{"formula": "BaSrMg12Zn8", "sg": "P-6m2", "xc": "DFT-LDA", "remark": "doubtful: it includes the strain energy of another functional's geometry", "mixing energy relative to BaMg6Zn4 and SrMg6Zn4 in the P-6m2 structure [meV atom⁻¹]": -0.406}